Computed values

zinc-blende InAs (F-43m), P substituting for As, site fraction 1/16; GGA-PBEsol; ΔE_sub 0.02 eV